* MgAl2GeN4 (Pmn2_1): the Bethe-Salpeter equation (on r2SCAN's bands) S1 exciton binding energy (BSE) 0.193 eV, splitting between the lowest singlet and the lowest bright exciton 0.000 meV, energy of the first non-dark singlet exciton relative to the lowest singlet 0.000 meV